## amorphous oxide of In and Ga in the atomic ratio 3:1, nearest metal to an H on metal at an O vacancy holding two H (charge 0)
LAK on r2SCAN geometries results
remark: such values missed their lab check, which had only other elements; a learned potential made the glass
mean abs(C_Q) of ¹¹⁵In over 7 sites where the atom is In: 182 MHz
minimum magnitude of the ¹¹⁵In quadrupolar coupling constant C_Q over 7 In sites: 76 MHz
¹¹⁵In quadrupole coupling e²qQ/h (C_Q), largest magnitude among 7 sites occupied by In: 241 MHz
spread (1 s.d.) in the absolute value of the nuclear quadrupole coupling constant C_Q of ¹¹⁵In among 7 sites where the atom is indium: 57 MHz